{"formula": "[Ir(C2H7NO)(H2O)4]³⁺ dissolved in water", "case": "octahedral, singlet, ligand bound by 1 alcohol OH and 1 amine N, protonated at coordinated alcohol O; ligand, in any protonation state: ethanolamine", "xc": "B3LYP-D4/C-PCM with 12 explicit outer waters", "average Ir–alcohol OH distance [Å]": 2.056, "mean coordination bond length ⟨Ir–N(amine)⟩ [Å]": 2.060, "average Ir–OH₂ bond length [Å]": 2.080, "number of solute–H···OH₂ hydrogen bonds to the outer waters": 11, "number of hydrogen bonds donated to the solute by outer-shell water molecules": 2}